Simulation summary

Crystal, Symmetry, Method, Formation energy from the elements [eV atom⁻¹]
Pb₂NbSnO₆, P4/mmm, GGA-PBE, -1.64